First-principles data

OFR2 gives NiIr7 (Fm-3m) a near-Fermi-level density of states (DOS, window half-width ≈ 0.2 eV) of 0.989 states/eV per atom, a spin polarization near the Fermi level of -0.71 % and a maximum site-projected spin moment of 0.968 μ_B.
DFT-PBEsol gives CsCl-type TiNi (under 16 GPa) a near-Fermi-level density of states (DOS, window half-width ≈ 0.2 eV) of 1.272 states/eV per atom and an average v_F of 3.718 10⁵ m/s.